r²SCAN+rVV10 predicts that Fe_5 cluster on 1L-WS₂ (lowest form found, unreacted with the surface) (remark: this method missed its lab check) has an average adatom–adatom binding energy per atom of the cluster, isolated-adatom reference (positive = attractive) of 1.02 eV, an energy cost of splitting off one atom as an isolated adatom of 1.55 eV, a formation energy per atom relative to the bulk metal of 2.22 eV and an energy released per atom on forming the adsorbed cluster from free gas-phase atoms (positive if exothermic) of 2.67 eV.
PBEsol gives Sb_5 on NH-terminated TiN(111), NH filling every site of the next N layer (lowest form found, unreacted with the surface) (remark: the same calculation in r2SCAN+rVV10 missed its lab check; the intact adatom is only metastable; an idealized termination) an average adatom–adatom binding energy per atom of the cluster, isolated-adatom reference (positive = attractive) of 1.43 eV and an energy cost of splitting off one atom as an isolated adatom of 1.04 eV.
rev-vdW-DF2 gives an Fe_5 cluster adsorbed on the α-cristobalite SiO₂(101) surface at a coverage of 4.9 single silanols/nm² (lowest form found, unreacted with the surface) (remark: the same calculation in r2SCAN+rVV10 missed its lab check; may include a change of the surface itself; rests on an intact structure that is metastable against reacting with the surface; a cluster changed between flat and heaped in this method; the flat form may be barely stable, or a saddle; the flat form isn't level) an average adatom–adatom binding energy per atom of the cluster, isolated-adatom reference (positive = attractive) of 2.01 eV, an energy cost of splitting off one atom as an isolated adatom of 2.80 eV, a formation energy per atom relative to the bulk metal of 2.37 eV, an energy released per atom on forming the adsorbed cluster from free gas-phase atoms (positive if exothermic) of 2.67 eV and an energy to split into supported clusters of 3 and 2 atoms of 3.57 eV.
PBEsol predicts that zinc cluster containing 2 atoms, supported on molybdenum(110) (lowest form found, unreacted with the surface) (remark: the same calculation in r2SCAN+rVV10 missed its lab check) has an average adatom–adatom binding energy per atom of the cluster, isolated-adatom reference (positive = attractive) of 0.10 eV, an energy cost of splitting off one atom as an isolated adatom of 0.20 eV, a formation energy per atom relative to the bulk metal of -0.34 eV and an energy released per atom on forming the adsorbed cluster from free gas-phase atoms (positive if exothermic) of 1.93 eV.
PBEsol gives a supported In_3 cluster on bare InP(110) (lowest form found, unreacted with the surface) (remark: the same calculation in r2SCAN+rVV10 missed its lab check; the flat form isn't level) an average adatom–adatom binding energy per atom of the cluster, isolated-adatom reference (positive = attractive) of 0.27 eV, an energy cost of splitting off one atom as an isolated adatom of 0.50 eV and an energy released per atom on forming the adsorbed cluster from free gas-phase atoms (positive if exothermic) of 2.39 eV.
r²SCAN+rVV10 gives Ti_2 cluster on 1L-MoS₂ (lowest form found, unreacted with the surface) (remark: this method missed its lab check; the intact adatom is only metastable; rests on an intact structure that is metastable against reacting with the surface) an average adatom–adatom binding energy per atom of the cluster, isolated-adatom reference (positive = attractive) of 0.46 eV and an energy cost of splitting off one atom as an isolated adatom of 0.93 eV.
r²SCAN+rVV10 predicts that a 3-atom Fe cluster on hydroxylated monoclinic HfO₂(1̄11), with 2.3 terminal OH and 2.3 bridging OH per nm² (lowest form found, unreacted with the surface) (remark: this method missed its lab check; rests on an intact structure that is metastable against reacting with the surface) has an average adatom–adatom binding energy per atom of the cluster, isolated-adatom reference (positive = attractive) of 0.64 eV, a formation energy per atom relative to the bulk metal of 2.16 eV and an energy released per atom on forming the adsorbed cluster from free gas-phase atoms (positive if exothermic) of 2.73 eV.
r²SCAN+rVV10 gives Bi_5 cluster on Ru(0001) fully covered with H occupying the fcc hollow sites (lowest form found, unreacted with the surface) (remark: this method missed its lab check; includes the adatoms' reaction with the surface's H; a larger cell may hold a lower, longer shape) an average adatom–adatom binding energy per atom of the cluster, isolated-adatom reference (positive = attractive) of -0.33 eV and an energy cost of splitting off one atom as an isolated adatom of -0.98 eV.
PBEsol gives Mg_2/θ-TaN(0001)-Ta (clean surface, Ta-terminated) (lowest form found, unreacted with the surface) (remark: the same calculation in r2SCAN+rVV10 missed its lab check) an average adatom–adatom binding energy per atom of the cluster, isolated-adatom reference (positive = attractive) of -0.07 eV, an energy cost of splitting off one atom as an isolated adatom of -0.14 eV, a formation energy per atom relative to the bulk metal of -0.63 eV and an energy released per atom on forming the adsorbed cluster from free gas-phase atoms (positive if exothermic) of 2.34 eV.
PBEsol predicts that Ag_2 adsorbed on pristine rutile TiO₂(110) (lowest form found, unreacted with the surface) (remark: the same calculation in r2SCAN+rVV10 missed its lab check; depends on the slab's thickness) has an average adatom–adatom binding energy per atom of the cluster, isolated-adatom reference (positive = attractive) of 0.75 eV, an energy cost of splitting off one atom as an isolated adatom of 1.50 eV, a formation energy per atom relative to the bulk metal of 1.40 eV and an energy released per atom on forming the adsorbed cluster from free gas-phase atoms (positive if exothermic) of 1.69 eV.
rev-vdW-DF2 gives a supported Sb_3 cluster on bare GaAs(110) (lowest form found, unreacted with the surface) (remark: the same calculation in r2SCAN+rVV10 missed its lab check) an average adatom–adatom binding energy per atom of the cluster, isolated-adatom reference (positive = attractive) of 0.52 eV, an energy cost of splitting off one atom as an isolated adatom of 0.77 eV and an energy released per atom on forming the adsorbed cluster from free gas-phase atoms (positive if exothermic) of 2.62 eV.
RPBE predicts that a 3-atom Fe nanocluster on W(110) with O occupying threefold hollows in a (2×1) superstructure at 50% of a monolayer (lowest form found, including any reaction with the surface) (remark: the same calculation in r2SCAN+rVV10 missed its lab check; it reacts with the surface, and a lower structure may well be missing) has an average adatom–adatom binding energy per atom of the cluster, isolated-adatom reference (positive = attractive) of 0.58 eV, a formation energy per atom relative to the bulk metal of 0.73 eV and an energy released per atom on forming the adsorbed cluster from free gas-phase atoms (positive if exothermic) of 3.54 eV.
HSE06+D3(BJ)//r²SCAN+rVV10 gives a Re cluster of 6 atoms on the Si(111) surface, each top Si site bearing a single CH₃ (lowest form found, unreacted with the surface) (remark: the same calculation in r2SCAN+rVV10 missed its lab check; rests on an intact structure that is metastable against reacting with the surface) an average adatom–adatom binding energy per atom of the cluster, isolated-adatom reference (positive = attractive) of 3.43 eV and an energy to split into supported clusters of 4 and 2 atoms of 8.81 eV.
PBEsol gives a 3-atom Sn cluster on Rh(111) (lowest form found, unreacted with the surface) (remark: the same calculation in r2SCAN+rVV10 missed its lab check) an average adatom–adatom binding energy per atom of the cluster, isolated-adatom reference (positive = attractive) of 0.07 eV and an energy cost of splitting off one atom as an isolated adatom of 0.10 eV.
rev-vdW-DF2 predicts that a 2-atom Sn cluster on 4H-SiC(0001), with one H on each top Si atom (lowest form found, unreacted with the surface) (remark: the same calculation in r2SCAN+rVV10 missed its lab check) has an average adatom–adatom binding energy per atom of the cluster, isolated-adatom reference (positive = attractive) of 0.99 eV and an energy cost of splitting off one atom as an isolated adatom of 1.99 eV.
PBEsol gives a 6-atom Rh cluster on the bare m-WO₃(001) surface (lowest form found, unreacted with the surface) (remark: the same calculation in r2SCAN+rVV10 missed its lab check) an average adatom–adatom binding energy per atom of the cluster, isolated-adatom reference (positive = attractive) of 0.86 eV, a formation energy per atom relative to the bulk metal of 1.89 eV, an energy released per atom on forming the adsorbed cluster from free gas-phase atoms (positive if exothermic) of 4.78 eV, an energy to split into supported clusters of 4 and 2 atoms of 2.94 eV and an energy to split into supported clusters of 3 and 3 atoms of 3.13 eV.
r²SCAN+rVV10 gives Pt_5 cluster on 1L-MoTe₂ (lowest form found, unreacted with the surface) (remark: this method missed its lab check) an average adatom–adatom binding energy per atom of the cluster, isolated-adatom reference (positive = attractive) of 0.58 eV, an energy cost of splitting off one atom as an isolated adatom of 0.67 eV, a formation energy per atom relative to the bulk metal of 1.92 eV, an energy released per atom on forming the adsorbed cluster from free gas-phase atoms (positive if exothermic) of 4.19 eV and an energy to split into supported clusters of 3 and 2 atoms of 2.17 eV.
RPBE gives Mg_6/C54-TiSi₂(001) (bare) (lowest form found, unreacted with the surface) (remark: the same calculation in r2SCAN+rVV10 missed its lab check; a larger cell may hold a lower, longer shape; rests on an intact structure that is metastable against reacting with the surface; the thin slab distorts; the surface is metastable, as it has a lower form) an average adatom–adatom binding energy per atom of the cluster, isolated-adatom reference (positive = attractive) of 0.48 eV, an energy cost of splitting off one atom as an isolated adatom of 0.56 eV, a formation energy per atom relative to the bulk metal of 0.15 eV, an energy released per atom on forming the adsorbed cluster from free gas-phase atoms (positive if exothermic) of 1.18 eV, an energy to split into supported clusters of 4 and 2 atoms of 0.68 eV and an energy to split into supported clusters of 3 and 3 atoms of 0.48 eV.
RPBE gives Au_3/CoSi₂(111) (bare, Si-Co-Si-terminated) (lowest form found, unreacted with the surface) (remark: the same calculation in r2SCAN+rVV10 missed its lab check) an average adatom–adatom binding energy per atom of the cluster, isolated-adatom reference (positive = attractive) of -0.30 eV, an energy cost of splitting off one atom as an isolated adatom of -0.40 eV, a formation energy per atom relative to the bulk metal of -0.15 eV and an energy released per atom on forming the adsorbed cluster from free gas-phase atoms (positive if exothermic) of 2.61 eV.
PBEsol predicts that a supported Mn_4 cluster on bare GaN(101̄0) (lowest form found, unreacted with the surface) (remark: the same calculation in r2SCAN+rVV10 missed its lab check; the intact adatom is only metastable; a much lower form may have been missed; the flat form isn't level) has an average adatom–adatom binding energy per atom of the cluster, isolated-adatom reference (positive = attractive) of 0.55 eV and an energy cost of splitting off one atom as an isolated adatom of 1.44 eV.
HSE06+D3(BJ)//r²SCAN+rVV10 gives a 6-atom Ti cluster on β-Si3N4(10-10) with 4.5 NH2 and 4.5 NH per nm² (lowest form found, unreacted with the surface) (remark: the same calculation in r2SCAN+rVV10 missed its lab check; may include a change of the surface itself; rests on an intact structure that is metastable against reacting with the surface) an average adatom–adatom binding energy per atom of the cluster, isolated-adatom reference (positive = attractive) of 1.29 eV, an energy released per atom on forming the adsorbed cluster from free gas-phase atoms (positive if exothermic) of 2.75 eV and an energy to split into supported clusters of 4 and 2 atoms of 2.43 eV.
PBEsol predicts that a supported Ag_3 cluster on bare RuO₂(110) (lowest form found, unreacted with the surface) (remark: the same calculation in r2SCAN+rVV10 missed its lab check; the slab's magnetism may be an artefact) has an average adatom–adatom binding energy per atom of the cluster, isolated-adatom reference (positive = attractive) of 0.65 eV, an energy cost of splitting off one atom as an isolated adatom of 0.80 eV, a formation energy per atom relative to the bulk metal of 0.80 eV and an energy released per atom on forming the adsorbed cluster from free gas-phase atoms (positive if exothermic) of 2.29 eV.
rev-vdW-DF2 predicts that a supported Co_6 cluster on bare AlN(101̄0) (lowest form found, unreacted with the surface) (remark: the same calculation in r2SCAN+rVV10 missed its lab check; a larger cell may hold a lower, longer shape) has an average adatom–adatom binding energy per atom of the cluster, isolated-adatom reference (positive = attractive) of 1.00 eV, an energy cost of splitting off one atom as an isolated adatom of 1.05 eV, a formation energy per atom relative to the bulk metal of 1.36 eV, an energy released per atom on forming the adsorbed cluster from free gas-phase atoms (positive if exothermic) of 3.81 eV, an energy to split into supported clusters of 4 and 2 atoms of 2.04 eV and an energy to split into supported clusters of 3 and 3 atoms of 0.99 eV.
r²SCAN+rVV10 predicts that a supported Ni_3 cluster on bare TiC(100) (lowest form found, unreacted with the surface) (remark: this method missed its lab check) has an average adatom–adatom binding energy per atom of the cluster, isolated-adatom reference (positive = attractive) of 0.46 eV, an energy cost of splitting off one atom as an isolated adatom of 0.76 eV, a formation energy per atom relative to the bulk metal of 1.13 eV and an energy released per atom on forming the adsorbed cluster from free gas-phase atoms (positive if exothermic) of 3.72 eV.
r²SCAN+rVV10 predicts that a 5-atom Re cluster on bare RuAl(110) (lowest form found, unreacted with the surface) (remark: this method missed its lab check; the program warned about an electronic state; the slab's magnetism may be an artefact) has an average adatom–adatom binding energy per atom of the cluster, isolated-adatom reference (positive = attractive) of 0.78 eV, an energy cost of splitting off one atom as an isolated adatom of 0.92 eV, a formation energy per atom relative to the bulk metal of 1.55 eV, an energy released per atom on forming the adsorbed cluster from free gas-phase atoms (positive if exothermic) of 6.41 eV and an energy to split into supported clusters of 3 and 2 atoms of 1.79 eV.